Calculated properties

We ran DFT-r2SCAN on a (100)-oriented surface of ordered inverse spinel TiZn$_2$O$_4$ and found that its specific surface energy is 1.3 J/m2.

We ran r2SCAN+rVV10 on a (10$\bar{1}$3)-oriented surface of SbCl$_5$ (No. 194) and found that its specific surface energy is 0.1 J/m2.

We ran r2SCAN+U on a (001)-oriented surface of beta′-MoO$_3$ (remark: may be polar) and found that its specific surface energy is 1.5 J/m2.

When the (100) surface of Na3HgF7 (Cm) is calculated with DFT-r2SCAN, the specific surface energy is 0.2 J/m2.

When a (100)-oriented surface of Rh is calculated with DFT-r2SCAN, the specific surface energy is 2.7 J/m2.

When a (102)-oriented surface of Cu$_2$AgPSe$_4$ (No. 121) is calculated with DFT-r2SCAN, the specific surface energy is 0.4 J/m2.

When a (103)-oriented surface of HfGeTe$_3$ (No. 62) is calculated with r2SCAN+rVV10, the specific surface energy is 0.2 J/m2.

When the (131) surface of Ca3Ni2Sn7 (Cmmm) (no spin) is calculated with r2SCAN+rVV10, the specific surface energy is 0.8 J/m2.

We ran r2SCAN+rVV10 on a (0001)-oriented surface of Bi$_3$SbSe$_6$ (No. 160) and found that its specific surface energy is 0.1 J/m2.

We ran DFT-r2SCAN on a (10$\bar{1}$1)-oriented surface of AuScGe (No. 186) and found that its specific surface energy is 1.4 J/m2.

We ran r2SCAN+rVV10 on a (110)-oriented surface of BeDyCsTe$_3$ (No. 63) and found that its specific surface energy is 0.4 J/m2.

When the (021) surface of ZrTi2O (Cc) is calculated with DFT-r2SCAN, the specific surface energy is 1.9 J/m2.

We ran DFT-r2SCAN on the (101) surface of V3BO6 (Pnma) and found that its specific surface energy is 1.6 J/m2.

When a (221)-oriented surface of GaPtNi$_2$ (No. 123) is calculated with DFT-r2SCAN, the specific surface energy is 1.8 J/m2.

When a (13$\bar{2}$)-oriented surface of Cr$_2$MnK$_2$S$_6$ (No. 8) is calculated with DFT-r2SCAN (remark: may be polar), the specific surface energy is 0.4 J/m2.

We ran r2SCAN+rVV10 on a (001)-oriented surface of La$_5$SbTe$_4$ (No. 87) and found that its specific surface energy is 0.6 J/m2.